{"compound": "Fe₆Co", "space_group": "No. 166", "system": "neutral interstitial C atom (Cᵢ), 28-atom simulation cell, Co-rich chemical potentials", "method": "r²SCAN", "remark": "doubtful: it includes the strain energy of another functional's geometry", "E_f [eV]": 1.6}
{"compound": "H₂CuSe₂O₆", "space_group": "No. 14", "system": "Ag atom occupying a Cu lattice site (Ag_Cu), 1 out of 4", "method": "MS-B86bl", "remark": "not the ground state; doubtful: the cells may be in different spin or electronic states, so their differences needn't come from the stated change", "net μ_spin per cell [μB]": 2}